Simulation summary

[HSE06] tetragonal strontium titanate (No. 140), palladium substituting for titanium (Pd_{Ti}), q = -2, S = 1, ~C_i (remark: some of the distortion may be the host's own): total spin population on the O atoms = 0.47 electrons, total spin population on the Pd atoms = 1.39 electrons, total spin population on the Sr atoms = -0.01 electrons, total spin population on the Ti atoms = 0.16 electrons